formula	space group	functional	result
Y3Ag4Ga2	C2/m	r2SCAN	average volume of yttrium atoms by Bader partitioning 16.4 Å^3; average volume of silver atoms by Bader partitioning 25.0 Å^3; average volume of gallium atoms by Bader partitioning 22.1 Å^3
LaAuGa3	Cmcm	r2SCAN	average volume of lanthanum atoms by Bader partitioning 22.8 Å^3; average volume of gold atoms by Bader partitioning 25.6 Å^3; average volume of gallium atoms by Bader partitioning 18.0 Å^3
Ni16MgLa2	R3m, no. 160	r2SCAN	average volume of lanthanum atoms by Bader partitioning 19.1 Å^3; average volume of magnesium atoms by Bader partitioning 5.0 Å^3; average volume of nickel atoms by Bader partitioning 12.7 Å^3
TiCrGe	I4/mmm	r2SCAN	average volume of titanium atoms by Bader partitioning 11.3 Å^3; average volume of chromium atoms by Bader partitioning 12.7 Å^3; average volume of germanium atoms by Bader partitioning 21.7 Å^3
C12H15F3N4O2Sn	P-1, no. 2	r2SCAN+rVV10	average volume of tin atoms by Bader partitioning 9.9 Å^3; average volume of carbon atoms by Bader partitioning 9.0 Å^3; average volume of oxygen atoms by Bader partitioning 16.6 Å^3; average volume of nitrogen atoms by Bader partitioning 10.9 Å^3; average volume of hydrogen atoms by Bader partitioning 5.9 Å^3; average volume of fluorine atoms by Bader partitioning 17.6 Å^3
LiLa2ThS5	Cmc21	r2SCAN	average volume of lithium atoms by Bader partitioning 3.4 Å^3; average volume of lanthanum atoms by Bader partitioning 21.4 Å^3; average volume of thorium atoms by Bader partitioning 21.4 Å^3; average volume of sulfur atoms by Bader partitioning 28.2 Å^3
Sn2HgBaBr8	P-1, no. 2	r2SCAN+rVV10	average volume of barium atoms by Bader partitioning 29.1 Å^3; average volume of mercury atoms by Bader partitioning 23.2 Å^3; average volume of tin atoms by Bader partitioning 25.7 Å^3; average volume of bromine atoms by Bader partitioning 39.6 Å^3
Pd9TiTe2	P4/mmm, no. 123	r2SCAN	average volume of titanium atoms by Bader partitioning 9.5 Å^3; average volume of palladium atoms by Bader partitioning 16.2 Å^3; average volume of tellurium atoms by Bader partitioning 19.8 Å^3
K3TlCe2Se6	C2/m	r2SCAN+rVV10	average volume of potassium atoms by Bader partitioning 22.0 Å^3; average volume of thallium atoms by Bader partitioning 30.4 Å^3; average volume of cerium atoms by Bader partitioning 20.0 Å^3; average volume of selenium atoms by Bader partitioning 38.9 Å^3
orthorhombic Ruddlesden–Popper Ni3La4O10	Cmce, no. 64	r2SCAN+U	average volume of lanthanum atoms by Bader partitioning 17.6 Å^3; average volume of nickel atoms by Bader partitioning 7.4 Å^3; average volume of oxygen atoms by Bader partitioning 11.6 Å^3
Ga2Mg2Ca2Sr	R-3m, no. 166	r2SCAN	average volume of strontium atoms by Bader partitioning 23.6 Å^3; average volume of calcium atoms by Bader partitioning 17.3 Å^3; average volume of magnesium atoms by Bader partitioning 13.7 Å^3; average volume of gallium atoms by Bader partitioning 56.6 Å^3
NbY2KO6	C2/m, no. 12	r2SCAN	average volume of potassium atoms by Bader partitioning 16.8 Å^3; average volume of yttrium atoms by Bader partitioning 12.5 Å^3; average volume of niobium atoms by Bader partitioning 10.2 Å^3; average volume of oxygen atoms by Bader partitioning 14.5 Å^3
In2Ca6NSe	Fm-3m, no. 225	r2SCAN+rVV10	average volume of calcium atoms by Bader partitioning 16.1 Å^3; average volume of indium atoms by Bader partitioning 63.0 Å^3; average volume of nitrogen atoms by Bader partitioning 20.2 Å^3; average volume of selenium atoms by Bader partitioning 35.7 Å^3
HfFr4Po4	I-42m, no. 121	r2SCAN+rVV10	average volume of francium atoms by Bader partitioning 49.4 Å^3; average volume of hafnium atoms by Bader partitioning 18.4 Å^3; average volume of polonium atoms by Bader partitioning 66.2 Å^3
Ca3PtGa3Si2	P-62m	r2SCAN	average volume of calcium atoms by Bader partitioning 13.2 Å^3; average volume of platinum atoms by Bader partitioning 27.2 Å^3; average volume of gallium atoms by Bader partitioning 18.4 Å^3; average volume of silicon atoms by Bader partitioning 27.7 Å^3
Ga2Ni3Ca2	C2/m, no. 12	r2SCAN	average volume of calcium atoms by Bader partitioning 14.8 Å^3; average volume of nickel atoms by Bader partitioning 19.0 Å^3; average volume of gallium atoms by Bader partitioning 19.3 Å^3